{"formula": "alpha-quartz SiO2", "case": "C interstitial, defect charge of 0", "xc": "DFT (r2SCAN)", "O Bader charge averaged over 2 atoms located 3.2 Å from the center of the defect [e]": -1.61, "Bader charge on a single Si atom at 3.2 Å from the defect centre [e]": 3.23, "Bader charge on a single O atom at 3.3 Å from the defect centre [e]": -1.61, "Bader charge on a single O atom at 3.4 Å from the defect centre [e]": -1.62, "Bader charge on a single Si atom at 3.6 Å from the defect centre [e]": 3.23, "Bader charge on a single O atom at 4.8 Å from the defect centre [e]": -1.61}